{"formula": "hexagonal TcRe3", "sg": "P63/mmc, hexagonal", "xc": "DFT (r2SCAN)", "interband contribution to ε2 at 3 eV": 29, "interband contribution to ε2 at 5 eV": 18}
{"formula": "monoclinic VTaKO5", "sg": "C2/c, monoclinic", "xc": "r2SCAN+U", "V-site μ_spin magnitude (incl. SOC) [μB]": 0.72}